Calculated properties

SrSi2 (P4132), +2.25% biaxial strain in the (001) plane by DFT-PBEsol => mass density 3.414 g/cm³, average nearest-neighbor distance 2.661 Å, shortest Si–neighbor distance in the first coordination shell 2.392 Å, maximum distance from Si to its first-shell neighbors 2.401 Å, out-of-plane strain ε⊥ for the (001) orientation -2.440 %; vs measured: unstrained SrSi2 (P4332): density 3.401 g/cm³ (X-ray)